Calculated properties

With DFT (LDA), we obtain for LaYGa$_2$O$_6$ [P4/mmm] (3 GPa) a calculated E$_{gap}$ of 2.87 eV.